First-principles data

CO on the bare rhenium (0001) surface, intact molecule, surface coverage 0.95 nm^-2 by vdW-DF2 -> shortest interfacial C-Re bond, adsorbate C to substrate Re 2.20 angstrom